Simulation summary

At the LAK with a full core hole on r2SCAN geometries level, an O atom (neighbours Ga at 1.84 Å (which has 4 O), Ga at 1.84 Å (4 O), In at 2.16 Å (6 O); 3.86 Å from the defect) at an O vacancy (charge 0; the missing O was bonded to 1 In and 2 Ga; nearest metals Ga at 1.4 Å, In at 1.9 Å, Ga at 2.2 Å, In at 3.6 Å and Ga at 3.7 Å) in amorphous ternary oxide containing indium and gallium in a mole ratio of 1 to 1 (1 eV broadening, energies calibrated against the measured ZnO peak) (remark: such values missed their lab check; a learned potential made the glass) shows an onset of the O K-edge absorption (where the cross-section reaches 0.25 Mb) of 532.19 eV, a centroid of the O K-edge absorption (over 528 to 548 eV) of 539.03 eV, a peak energy of the O K-edge absorption (1st of 4 peaks) of 533.7 eV, a peak energy of the O K-edge absorption (2nd of 4 peaks) of 537.5 eV, a peak energy of the O K-edge absorption (3rd of 4 peaks) of 542.0 eV and a peak energy of the O K-edge absorption (4th of 4 peaks) of 546.1 eV.

At the PBE0-D3(BJ)/SMD//B3LYP-D4 level, aqueous hydrolytic cleavage of the Si–Si bond of SiF$_{3}$–SiF$_{3}$ by water, a molecular cluster model of silicon (model with 3 extra explicit waters, reacting associatively in pure water) (remark: this method missed its lab check) shows a Gibbs energy barrier at 25 °C (largest rise from the reactants or any minimum reached first) of 57.7 kJ/mol and a log10 of the Eyring rate per bond in s⁻¹ (25 °C, in pure water) of 2.7.